Formula, Symmetry, Method, Remark, Result
monoclinic YScCr2B8, #10, r²SCAN, -, resistivity times mean free path along worst axis 287 ×10⁻¹⁶ Ω m²
TaV5W4, P4/mmm, r²SCAN, -, interband ε2 (0.5 eV) 72; interband ε2 (0.75 eV) 30; interband ε2 (1 eV) 21; interband ε2 (1.25 eV) 21; interband ε2 (1.5 eV) 23; interband ε2 (2 eV) 22
CsNaWBr6, P-31c, r2SCAN+U+rVV10, -, volume 38.5 Å³ per atom
tetragonal Ca2NiPd4Ge3, #115, r²SCAN, -, "electrons per atom (filled shells, Ge 4p) 3.1; band centre from the Fermi level (filled shells, Ge 4p) -3.33 eV"
Cr2AlB6, P6/mmm, r²SCAN, "metallic, and in good metals electrons carry most of the heat", bulk over shear modulus 1.27; longitudinal sound speed 10.3 km/s; transverse sound speed 6.37 km/s; mean sound speed 7.02 km/s; Debye temperature 1050 K; minimum lattice thermal conductivity 3.2 W/(m K)
orthorhombic Pd3CrO6, #65, r²SCAN, -, mean Bader basin volume (Pd) 13.2 Å³; mean Bader basin volume (Cr) 8.5 Å³; mean Bader basin volume (O) 10.4 Å³
triclinic C20H14F4I2N2O4, #2, r2SCAN+rVV10, -, elastic constant (C45) 5.2 GPa; elastic constant (C46) -2.3 GPa; elastic constant (C56) -0.8 GPa
orthorhombic SrMg2Pt, #63, r²SCAN, -, field gradient Vzz (Sr) 6.57 ×10²¹ V/m²; field gradient's asymmetry (Sr) 0.88; quadrupole coupling size (Sr) 48.5 MHz; highest NQR line (Sr) 7.55 MHz; field gradient Vzz (Mg) 1.41 ×10²¹ V/m²; field gradient's asymmetry (Mg) 0.59
KNpSn2Cl8, P-1, HSE, -, calculated least direct gap 3.32 eV
CrMn2Si6, C222, r²SCAN, -, energy above hull 82 meV/atom; cohesive energy 4.38 eV/atom; density 5.26 g/cm³
rhombohedral LiMn2SbO6, #146, HSE, -, calculated band gap 1.89 eV
post-perovskite CaPtO3, -, r²SCAN, -, mean Bader basin volume (Ca) 10.7 Å³; mean Bader basin volume (Pt) 12.7 Å³; mean Bader basin volume (O) 11.2 Å³